## ordered In₀.₅Ga₀.₅Se (space group P3m1, no. 156), at 1.5 GPa
HSE06+D3 results
unit-cell parameter a: 3.849 angstrom
unit cell dimension c: 16.14 angstrom
volumetric mass density: 5.494 g/cm^3
mean nearest-neighbour (NN) spacing: 2.537 angstrom
d_min(Ga–first shell): 2.480 angstrom
longest Ga bond length in the first coordination shell: 2.604 angstrom

## Au₂TlRbI₄ (space group I222, no. 23)
DFT-HSE06 results
unit-cell parameter a: 8.499 angstrom
lattice parameter b: 8.939 angstrom
unit cell dimension c: 9.214 angstrom
volumetric mass density: 5.653 g/cm^3
mean nearest-neighbour (NN) spacing: 2.844 angstrom
average distance from Au to its 3 nearest neighbors: 2.791 angstrom